Calculated properties

Compound, Space group, System, Theory, Remark, Result, expt.
CsTlZn2Sb2, P-3m1, -, PET-OMat-S (machine-learned potential), -, formation energy -0.20 eV/atom, -
hexagonal V5BGe3, P63/mcm, "substitutional Al impurity at the B site (Al(B)), sublattice concentration 1/4", HSE, -, substitution energy E_sub 2.20 eV, -
tetragonal magnesium boron nitride (Mg3BN3), P4/mmm, "(110) facet, 8.7-Å-thick slab", GGA-PBEsol, -, CBM depth below vacuum 3.31 eV, -
tetragonal Mg4La5Al intermetallic, P4/mmm, "(110) facet, 10.9-Å-thick slab", GGA-PBEsol, -, surface formation energy 0.88 J/m2, -
ScTiIr intermetallic, -, "thin film exposing the (001) face, ca. 8 Å thick, in the ordered crystal's own setting, outermost Sc sites occupied by Zr", HSEsol, -, vacuum work function 3.34 eV, -
rhombohedral Hg3ZnSe2Te2, R3m, "neutral missing Zn atom (VZn), 32-atom host supercell, chemical potentials taken from the elemental phases", DFT-LDA, doubtful: it includes the strain energy of another functional's geometry, E_f 1.72 eV, -
monoclinic bismuth gallium oxide (Bi3GaO6), P21/c, "(001) facet, 12.2-Å-thick slab", HSE, -, theoretical band gap 2.96 eV, -
monoclinic Ga2Te2BrI, Cm, "neutral interstitial He (He(i)), supercell size: 36 atoms", v2-sregTM, -, theoretical widest band gap in the vicinity of the Fermi level 1.144 eV; theoretical E_LUMO − E_HOMO 1.144 eV, -
monoclinic ScAg8Zn2 intermetallic, C2/m, "(110) facet, 11.9-Å-thick slab", r2SCAN+SOC, doubtful: it includes the strain energy of another functional's geometry, surface formation energy 1.25 J/m2, -
trigonal La3NiIn5 intermetallic, P31m, "substitutional Tl impurity at the In site (TlIn) (9-fold site), sublattice concentration 1/15", HSEsol, -, "near-Fermi-level density of states (DOS, window half-width ≈ 0.4 eV) 0.368 states/eV per atom", -
tetragonal Nb4Ir5Zn intermetallic, P4/mmm, "(101) facet, 8.5-Å-thick slab", vdW-DF3-opt1, doubtful: it includes the strain energy of another functional's geometry, surface formation energy 2.99 J/m2, -
orthorhombic Co3NiCu3 intermetallic, Imm2, "(010) facet, 8.7-Å-thick slab", GGA-PBEsol, -, net magnetization 0.81 μ_B/atom, -
tetragonal MoCr4 intermetallic, I4/m, "(100) facet, 9.7-Å-thick slab", HSE, -, theoretical band gap 0.00 eV, -
monoclinic Si2CN4, Pc, -, optB86b-vdW, -, theoretical widest band gap in the vicinity of the Fermi level 4.420 eV; theoretical E_LUMO − E_HOMO 4.420 eV, -
rhombohedral cadmium mercury oxide (Cd2HgO3), R-3m, "(10-10) facet, 4.9-Å-thick slab", r2SCAN+D4, -, surface formation energy 1.36 J/m2, -
orthorhombic cesium potassium silver antimonide (CsKAgSb), Ama2, "(110) facet, 5.1-Å-thick slab", r²SCAN, -, mean nearest-neighbour distance 3.101 Å; height difference between the highest and lowest nuclei in the film 4.309 Å; separation of the closest pair of atoms 2.596 Å, -
orthorhombic TiNb3Ga2 intermetallic, Cmmm, -, r²SCAN, doubtful: it includes the strain energy of another functional's geometry, formation energy -0.30 eV/atom, -
rhombohedral Zr4P3S, R-3m, "neutral missing P atom (VP) (site 2 of 2), 32-atom host supercell, chemical potentials taken from the elemental phases", HSE, doubtful: it includes the strain energy of another functional's geometry, E_f 3.36 eV, -
monoclinic potassium telluride (K2Te5), C2/m, "substitutional Br impurity at the Te site (BrTe) (4-fold site), sublattice concentration 1/20", MS0, doubtful: it includes the strain energy of another functional's geometry, substitution energy E_sub 0.35 eV, -
tetragonal zirconium tungsten oxide (ZrWO4), I41/amd, "(110) facet, 3.5-Å-thick slab", HSE, doubtful, theoretical minimum vertical band gap 0.262 eV, -
galena (PbS), Fm-3m, -, sX-LDA, -, theoretical widest band gap in the vicinity of the Fermi level 0.530 eV; theoretical E_LUMO − E_HOMO 0.530 eV, band gap = 0.4 eV (298 K)
monoclinic K2S2O5, P21/m, "neutral missing K atom (VK) (site 2 of 2), supercell size: 36 atoms", r²SCAN, -, total spin moment per cell 1 μ_B; largest local spin magnetic moment μ_spin 0.062 μ_B, -
tetragonal MnPdGa2 intermetallic, P4/mmm, "(110) facet, 5.9-Å-thick slab", GGA-PBEsol, -, net magnetization 0.79 μ_B/atom, -
tetragonal CaZrIr2Al intermetallic, I-4m2, -, HSE, -, theoretical band gap 0.00 eV, -